First-principles data

Calculations on C2Ga2Ta3V in P3m1 with DFT-r2SCAN yield an electrons per atom (filled shells, Ta 5d) of 3.9, a band centre from the Fermi level (filled shells, Ta 5d) of -3.70 eV, an electrons per atom (filled shells, V 3d) of 3.9, a band centre from the Fermi level (filled shells, V 3d) of -2.56 eV, an electrons per atom (filled shells, Ga 4s) of 1.1 and a band centre from the Fermi level (filled shells, Ga 4s) of -6.80 eV.
With DFT-r2SCAN, we obtain for Co5MoTi4 in P4/mmm a states at the Fermi level per eV per atom of its element (Ti 3d) of 0.74, a states at the Fermi level per eV per atom of its element (Mo 4d) of 0.81 and a states at the Fermi level per eV per atom of its element (Co 3d) of 0.20.
Calculations on HfIn3Te8Y3 in R-3m with r²SCAN+rVV10 yield a colour CIELAB (L*) of 69, a colour CIELAB (a*) of -3, a colour CIELAB (b*) of -2 and a colour CIELAB (C*) of 3.
With DFT-r2SCAN, we obtain for Ag4Al5Ca2 in Fmmm a permittivity at 633 nm (ε1) of -5.0 and a permittivity at 633 nm (ε2) of 20.
Calculations on Ga6Hf10N in P-31m with DFT-r2SCAN yield a mean Bader charge (Hf) of 1.23 e, a mean Bader charge (Ga) of -1.72 e and a mean Bader charge (N) of -1.96 e.
With DFT-r2SCAN, we obtain for Ba4Zn3Ge5 in P-6m2 a volume of 27.8 Å³/atom.
Calculations on CoGe2Tm in Cmcm with DFT-r2SCAN yield an energy of formation of -0.58 eV/atom.
Calculations on BNiO5Rh in P-1 with r²SCAN+U yield an elastic constant (C24) of 38.5 GPa, an elastic constant (C25) of 12.7 GPa, an elastic constant (C26) of -27.7 GPa, an elastic constant (C34) of -7.2 GPa, an elastic constant (C35) of 0.5 GPa and an elastic constant (C36) of -14.2 GPa.
Calculations on BaPaRb2S4 in P2/m with DFT-HSE06 yield a calculated band gap of 1.98 eV.
Calculations on In2Pt2RhZnZr3 in Amm2 with DFT-r2SCAN yield a mean interband ε2 from 800 to 2500 nm of 27.
With DFT-r2SCAN, we obtain for AuGe4La2Pt in Amm2 a states at the Fermi level of 0.35 per eV per atom.
Measurements on KMnF3 (Pm-3m) find an ordered moment of 5.1 μB (perovskite, for Mn, neutron diffraction). With r²SCAN+U, we obtain for cubic perovskite KMnF3 in Pm-3m a largest spin moment within a sphere of 4.23 μB.
Calculations on Ag3Au3Mg2 in Immm with DFT-r2SCAN yield a reflectance (450 nm) of 64 %, a reflectance (550 nm) of 84 %, a reflectance (633 nm) of 87 % and a reflectance (650 nm) of 87 %.
With DFT-r2SCAN, we obtain for B4ErRe in Pbam a nearest neighbours (B–B) of 1.73 Å, a nearest neighbours (Re–B) of 2.31 Å and a nearest neighbours (Er–B) of 2.64 Å.
Calculations on Ga2IrLa in P21/m with DFT-r2SCAN yield a resistivity times mean free path along worst axis of 23.0 ×10⁻¹⁶ Ω m².
Calculations on La2NiGe3 in Pmm2 with DFT-r2SCAN yield a volume of 22.3 Å³/atom.